Calculated properties

When the reaction O-SiH3* + N2H4 → O-SiH2(NHNH2)* + H2 (co-reactant's ligand exchange; following O-H* + SiH3(NiPr2) → O-SiH3* + HNiPr2; the grafted Si is bonded to one O of the surface) on α-cristobalite SiO2(101) terminated by 4.9 non-geminal single silanol groups per nm² (1.63 nm² cell) is calculated with rev-vdW-DF2//r2SCAN+rVV10 (remark: not checked against measurements), the binding energy before reaction (negative if bound) is -0.92 eV, the reaction energy ΔE, separated reactants → separated products is -0.89 eV, the reaction energy from separated reactants to separated products, best site found is -1.05 eV, the energy change from separated reactants to products still adsorbed on the surface is -0.95 eV and the energy cost of desorbing the gaseous product from the surface is 0.06 eV.

When the reaction PCl3(g) → PCl2* + Cl* (dissociative adsorption) at two bonded surface atoms (bare Si and bare Si) on otherwise H-saturated Si(110) (1.25 nm² cell) is calculated with rev-vdW-DF2//r2SCAN+rVV10 (remark: not checked against measurements), the binding energy before reaction (negative if bound) is -0.53 eV and the energy change on going from the separated reactants to the product is -2.82 eV.